Computed values

Cd4NiSe5 (R3m), at 2 GPa
functional: MACE-MPA-0 (machine-learned potential)
volume per atom: 27 Å^3/atom

TiNb$_{3}$ (P2/m, #10)
functional: PBEsol
remark: doubtful
mean Fermi velocity ⟨v$_{F}$⟩: 3.285 10⁵ m/s